First-principles data

rev-vdW-DF2 on r2SCAN+rVV10 geometries run on amorphous SiO2 of low density, reaction Si-O + H2O → Si-OH + H-O of one molecule with one Si-O bond, at one 1.63 Å bond picked as typical, with the attacked Si bonded to 4 O, and the leaving O to 2 Si at an angle of 136° to the bond (remark: barely checked against measurements; the glass is a bond-switching model; probably about 0.2 eV too low, to judge by coupled cluster on molecules) finished: reaction barrier measured from the free molecule and the empty glass = 1.32 eV, Ea (from the molecule's lowest state next to the bond) = 1.34 eV